Computed values

r²SCAN-D4//ωB97X-D3(BJ) gives the gas-phase DEA channel Fe(CO)₃(py) + e⁻ → Fe(CO)₃⁻ + py (py: pyridine) (remark: not checked against measurements; a ground state's spin is unsure) a 0 K thermochemical limit for the reaction of -0.39 eV.
RPBE//r²SCAN+rVV10 gives the reaction 1/2 Br2(g) → Br(surface) on TiSi₂(C54)(001), rearranged from the bare surface, at 3.8 adsorbed Br per nm² (cell area 1.57 nm²) (remark: not checked against measurements; a rebuilt layer, which a real surface needn't reach) a cumulative average reaction energy up to this coverage, starting from zero of -1.92 eV and a mean energy of reaction for raising the coverage from 0.6 per nm² to this value of -1.97 eV.
ωB97M-V//r²SCAN+rVV10 gives the etch reaction CuBr(s) + 2 PMe3(g) → CuBr(PMe3)2(g) of CuBr bulk phase (F-43m) (remark: only r2SCAN+rVV10 has a lab check's verdict) an overall ΔE per removed atom of -0.65 eV.
optB86b-vdW on r²SCAN geometries gives iridium diffusion via vacancies in VN (vanadium mononitride) (P6̄m2) (on the V sublattice, in a pair with one V vacancy) (remark: not checked against measurements; activation energies built on it missed their lab check) a migration energy along [001] of 3.06 eV, an upper bound on the migration barrier for three-dimensional diffusion of 3.25 eV and a peak energy of the highest impurity–vacancy exchange step, measured from the most strongly bound impurity–vacancy pair of 0.83 eV.